When BaGe₂O₅ (No. 64) (temperature: 600, bands: hse06, doping: 19) is calculated with Boltzmann transport with scattering in proportion to the density of states (r²SCAN's bands fitted to HSE06's, with spin-orbit coupling), the thermoelectric power for 10¹⁹ electrons/cm³ at 600 K in the DOS scattering model is -202 uV/K and the Seebeck coefficient at 600 K and a hole concentration of 10¹⁹ cm⁻³ (scattering rate proportional to the DOS) is 499 uV/K.
When CuGePS (No. 160) (temperature: 600, bands: hse06, doping: 19) is calculated with Boltzmann transport with scattering in proportion to the density of states (r²SCAN's bands fitted to HSE06's, with spin-orbit coupling), the thermoelectric power for 10¹⁹ electrons/cm³ at 600 K in the DOS scattering model is -305 uV/K and the Seebeck coefficient at 600 K and a hole concentration of 10¹⁹ cm⁻³ (scattering rate proportional to the DOS) is 341 uV/K.
We ran Boltzmann transport with scattering in proportion to the density of states (r²SCAN's bands fitted to HSE06's, with spin-orbit coupling) on La₂MgNiO₆ (No. 148) (temperature: 600, bands: hse06, doping: 19) and found that its thermoelectric power for 10¹⁹ electrons/cm³ at 600 K in the DOS scattering model is -440 uV/K and its Seebeck coefficient at 600 K and a hole concentration of 10¹⁹ cm⁻³ (scattering rate proportional to the DOS) is 421 uV/K.
We ran Boltzmann transport with scattering in proportion to the density of states (r²SCAN's bands fitted to HSE06's, with spin-orbit coupling) on Bi₂Te₂Se (No. 166) (temperature: 600, bands: hse06, doping: 19) and found that its thermoelectric power for 10¹⁹ electrons/cm³ at 600 K in the DOS scattering model is -276 uV/K and its Seebeck coefficient at 600 K and a hole concentration of 10¹⁹ cm⁻³ (scattering rate proportional to the DOS) is 257 uV/K.
We ran Boltzmann transport with scattering in proportion to the density of states (r²SCAN's bands fitted to HSE06's, with spin-orbit coupling) on BaSe₂S (No. 4) (temperature: 600, bands: hse06, doping: 19) and found that its thermoelectric power for 10¹⁹ electrons/cm³ at 600 K in the DOS scattering model is -338 uV/K and its Seebeck coefficient at 600 K and a hole concentration of 10¹⁹ cm⁻³ (scattering rate proportional to the DOS) is 434 uV/K.
We ran Boltzmann transport with scattering in proportion to the density of states (r²SCAN's bands fitted to HSE06's, with spin-orbit coupling) on CuAlTe2 (I-42d) (temperature: 600, bands: hse06, doping: 19) and found that its thermoelectric power for 10¹⁹ electrons/cm³ at 600 K in the DOS scattering model is -356 uV/K and its Seebeck coefficient at 600 K and a hole concentration of 10¹⁹ cm⁻³ (scattering rate proportional to the DOS) is 279 uV/K.
We ran Boltzmann transport with scattering in proportion to the density of states (r²SCAN's bands fitted to HSE06's, with spin-orbit coupling) on half-Heusler ScNiSb (F-43m) (temperature: 600, bands: hse06, doping: 19) and found that its thermoelectric power for 10¹⁹ electrons/cm³ at 600 K in the DOS scattering model is -127 uV/K and its Seebeck coefficient at 600 K and a hole concentration of 10¹⁹ cm⁻³ (scattering rate proportional to the DOS) is 270 uV/K.
When Ga₂SiTe (No. 122) (temperature: 600, bands: hse06, doping: 19) is calculated with Boltzmann transport with scattering in proportion to the density of states (r²SCAN's bands fitted to HSE06's, with spin-orbit coupling), the thermoelectric power for 10¹⁹ electrons/cm³ at 600 K in the DOS scattering model is -357 uV/K and the Seebeck coefficient at 600 K and a hole concentration of 10¹⁹ cm⁻³ (scattering rate proportional to the DOS) is 222 uV/K.
We ran Boltzmann transport with scattering in proportion to the density of states (r²SCAN's bands fitted to HSE06's, with spin-orbit coupling) on InGa₃Te₄ (No. 186) (temperature: 600, bands: hse06, doping: 19) and found that its thermoelectric power for 10¹⁹ electrons/cm³ at 600 K in the DOS scattering model is -276 uV/K and its Seebeck coefficient at 600 K and a hole concentration of 10¹⁹ cm⁻³ (scattering rate proportional to the DOS) is 211 uV/K.
When CdAlSbTe (No. 160) (temperature: 600, bands: hse06, doping: 19) is calculated with Boltzmann transport with scattering in proportion to the density of states (r²SCAN's bands fitted to HSE06's, with spin-orbit coupling), the thermoelectric power for 10¹⁹ electrons/cm³ at 600 K in the DOS scattering model is -72 uV/K and the Seebeck coefficient at 600 K and a hole concentration of 10¹⁹ cm⁻³ (scattering rate proportional to the DOS) is 202 uV/K.
We ran Boltzmann transport with scattering in proportion to the density of states (r²SCAN's bands fitted to HSE06's, with spin-orbit coupling) on LaRhSe₃ (No. 62) (temperature: 600, bands: hse06, doping: 19) and found that its thermoelectric power for 10¹⁹ electrons/cm³ at 600 K in the DOS scattering model is -412 uV/K and its Seebeck coefficient at 600 K and a hole concentration of 10¹⁹ cm⁻³ (scattering rate proportional to the DOS) is 240 uV/K.
We ran Boltzmann transport with scattering in proportion to the density of states (r²SCAN's bands fitted to HSE06's, with spin-orbit coupling) on SiTeS (No. 14) (temperature: 600, bands: hse06, doping: 19) and found that its thermoelectric power for 10¹⁹ electrons/cm³ at 600 K in the DOS scattering model is -421 uV/K and its Seebeck coefficient at 600 K and a hole concentration of 10¹⁹ cm⁻³ (scattering rate proportional to the DOS) is 534 uV/K.